Calculations on fluorite PrO2 (12 GPa) with DFT (PBEsol) (remark: without LO-TO splitting) yield a maximum zone-center phonon frequency (no LO-TO splitting) of 478 cm-1. Calculations on the cesium silver fluoride CsAgF2 in R-3m with PBE0 yield a calculated smallest direct gap of 4.694 eV. Calculations on TaSi2C3 in P3m1 with PET-MAD-S 1.6 (machine-learned potential) yield a C44 of 88.34 GPa, a polycrystalline Poisson's ratio ν (Hill average) of 0.253, a polycrystalline longitudinal sound velocity of 7.579 km s⁻¹, a polycrystalline transverse sound velocity of 4.360 km s⁻¹ and an elastic-constant Debye temperature TD of 636.8 K. Calculations on the indium gallium aluminum oxide InGa2AlO6 in R3 (biaxial ε∥ = -0.5%, (0001) plane) with DFT (PBE) yield a lattice constant a of 5.118 Å, a lattice constant c of 13.70 Å, a volumetric mass density of 6.048 g/cm^3, a ⟨dNN⟩ of 1.948 Å, a shortest O–X distance (X in the first shell) of 1.908 Å and a first-shell O bond distance (max.) of 2.288 Å. With PET-OMat-S (machine-learned potential), we obtain for CdGeN2 in P3m1 a frequency of the lowest Γ-point optical mode (negative values denote imaginary frequencies) of 88.52 cm-1. Calculations on a 2D form of SnScSbTe4 with HSE06 hybrid DFT (remark: doubtful) yield an E_vac − E_CBM of 3.71 eV. Calculations on Hf3TiC3N in R3m with MACE-MPA-0 (machine-learned potential) (remark: without LO-TO splitting) yield a maximum zone-center phonon frequency (no LO-TO splitting) of 667 cm-1. With DFT (PBEsol), we obtain for RuCu2 in Fm-3m a magnetic moment per atom of 0.58 μB/atom.